Compound  expt.  Method  Formation enthalpy [eV atom⁻¹]
trogtalite (cobalt diselenide)  formation enthalpy -92.5 kJ/mol (298.15 K, from cell measurements at 343 to 431 K, electrochemical cell)  vdW-DF2  -0.19